* Pt₇Ni₂ (P3̄1m): MEAM (force field) elastic constant C44 61.55 GPa, VRH Poisson's ratio 0.381, longitudinal sound velocity v_l (polycrystalline) 4.312 km/s, transverse acoustic velocity v_T in polycrystalline form 1.893 km/s, Debye temperature from elastic wave velocities 262.6 K
* LaCu₂Al (R3̄m): HSE06 lowest zone-center optical phonon frequency (negative if imaginary) 104.6 cm⁻¹
* CdCN₂ (R3̄m): HSE06 (remark: doubtful: it includes the strain energy of another functional's geometry) E_f 2.17 eV per atom
* In₂Al₂PSb₃ (P3m1): r²SCAN D(E) averaged from about 0.2 eV below to about 0.2 eV above E_F 0.036 states/eV per atom
* ScZrAg₄Ga₂ (P6̄m2): r²SCAN bulk resistivity at room temperature 32.9 uOhm cm
* NOClF₄ (I4cm): r²SCAN+D3(BJ) lattice constant a 6.032 Å, mass density 2.405 g/cm³, mean nearest-neighbor separation 1.594 Å, shortest center-to-vertex distance in the Cl coordination polyhedron 1.734 Å, longest Cl–X distance (X = first-shell neighbor) 1.900 Å
* Cu₂TeBr₆ (R3̄), -2.4% uniaxial strain along [1-100]: HSE06+D3 (remark: doubtful: the cell may not be fully relaxed) unit cell dimension c 19.94 Å, mass density 4.592 g/cm³, mean transverse strain ε_trans 0.256 %
* Mg₄SnSb (P4/mmm): MACE-MPA-0 (machine-learned potential) lowest zone-center optical phonon frequency (negative if imaginary) 63.78 cm⁻¹